1. Ru<sub>4</sub>TiGe<sub>3</sub> [I4/mmm]: rev-vdW-DF2 volume per atom 14.1 Å3/atom
2. NiPt [P2<sub>1</sub>3]: PET-OMat-S (machine-learned potential) volume per atom 13.7 Å3/atom
3. Ga<sub>2</sub>CuSbS<sub>2</sub> [I-4m2]: GGA-PBEsol volume per atom 21.6 Å3/atom
4. IrAuCs<sub>2</sub>Cl<sub>6</sub> [Fm-3m]: r²SCAN volume per atom 26.5 Å3/atom
5. Sn<sub>3</sub>In<sub>8</sub> [C2/m]: PET-OMAD-S (machine-learned potential) volume per atom 25.9 Å3/atom
6. Zn6SSeTe4 [Cm]: r²SCAN volume per atom 27.0 Å3/atom
7. AlIrNbLi [P-42m], -1.6% biaxial strain in the (100) plane: HSEsol volume per atom 14.1 Å3/atom
8. Hg<sub>4</sub>Mg<sub>2</sub>SSe<sub>5</sub> [P3m1], -2% biaxial strain in the (0001) plane: GGA-PBEsol volume per atom 26.8 Å3/atom